Formula; System; Method; Remark; Result
bare Ru(0001); "reaction RuO4 → RuO4* (between the inhibitors) at a full inhibitor layer of ethanethiol (bound by EtSH → C2H5S* + ½ H2; 6.3 per nm²), 1.57 nm² cell"; rev-vdW-DF2//r²SCAN+rVV10; "not checked against measurements; the inhibitors move aside, over an unknown barrier; the top may be a constrained point on the way into the layer"; ΔE‡ relative to the separated reactants 0.03 eV
amorphous SiO2 film surface with an areal OH density of 4.1/nm²; "reaction O-H* + RuO4 → O-RuO3(OH)* at a full inhibitor layer of methanesulfonic acid (bound by MeSO3H + OH* → CH3SO3* + H2O; 3.4 per nm²), less one molecule per cell,, 1.45 nm² cell"; r²SCAN+rVV10; "not checked against measurements; one patch of a glass that a learned potential made; the slab has a lower form"; "ΔE‡ relative to the separated reactants 0.85 eV; barrier height measured from the adsorbed state 1.46 eV; ΔETS, inhibited minus uninhibited surface, each at its best site 0.21 eV; energy of the adsorbed products relative to the separated reactants 0.52 eV"
clean W(110); "reaction MoCl5 → MoCl4* + Cl* at a full inhibitor layer of 1-hexyne (bound by BuCCH → C6H9* + ½ H2; 5.4 per nm²), less one molecule per cell,, 1.48 nm² cell"; optB88-vdW//r²SCAN+rVV10; "not checked against measurements; an unconfirmed saddle; other bonds change too; the inhibitors move aside, over an unknown barrier; the top may be a constrained point on the way into the layer"; "ΔE‡ relative to the separated reactants -0.69 eV; ΔETS, inhibited minus uninhibited surface, each at its best site 5.30 eV"
amorphous Si3N4 surface with 4.3 NH2 nm⁻² and 4.3 NH nm⁻²; "reaction [C6H5S]* + Ru(tmm)(CO)3 → [C6H5S]Ru(tmm)(CO)2* + CO (Ru(tmm)(CO)3 = tricarbonyl(trimethylenemethane)ruthenium) at a full inhibitor layer of benzenethiol (bound by PhSH + NH2* → C6H5S* + NH3; 3.4 per nm²), 1.16 nm² cell"; optB88-vdW//r²SCAN+rVV10; "not checked against measurements; a higher saddle may lie on the way; an unconfirmed saddle; its edge-sharing tetrahedra may be unusually reactive; one patch of a glass that a learned potential made; the slab has a lower form"; "ΔE‡ relative to the separated reactants 2.38 eV; barrier height measured from the adsorbed state 3.02 eV"
amorphous Al2O3 with 7.2 OH per nm²; reaction O-H* + SiHCl3 → O-SiHCl2* + HCl, 1.11 nm² cell; HSE06-D3(BJ)//r²SCAN+rVV10; "r2SCAN+rVV10 missed its lab check on barriers; one patch of a glass that a learned potential made; other bonds change too; the slab has a lower form"; ΔE‡ relative to the separated reactants -1.03 eV
clean Cu(111); "reaction Hf(NEtMe)4 → Hf(NEtMe)3* + NEtMe* (Hf(NEtMe)4 = tetrakis(ethylmethylamido)hafnium) at a full inhibitor layer of butylphosphonic acid (bound by BuPO3H2 → PC4H10O3* + ½ H2; 5.4 per nm²), less one molecule per cell,, 1.48 nm² cell"; rev-vdW-DF2//r²SCAN+rVV10; "not checked against measurements; a surface atom is drawn up, over an unknown barrier; from a constrained structure, not a true saddle; the inhibitors move aside, over an unknown barrier; the reference layer relaxed to a lower form"; "ΔE‡ relative to the separated reactants 3.12 eV; barrier height measured from the adsorbed state 3.67 eV; ΔETS, inhibited minus uninhibited surface, each at its best site 3.99 eV"
amorphous HfO2 film surface with an areal OH density of 6.7/nm²; "reaction [C2H5O]* + MoCl5 → Cl* + [C2H5O]MoCl4 at a full inhibitor layer of ethanol (bound by EtOH + OH* → C2H5O* + H2O; 5.9 per nm²), less one molecule per cell,, 1.19 nm² cell"; r²SCAN+rVV10; "not checked against measurements; a structure isn't fully relaxed; from a constrained structure, not a true saddle; one patch of a glass that a learned potential made; the top may be a constrained point on the way into the layer"; ΔE‡ relative to the separated reactants -0.20 eV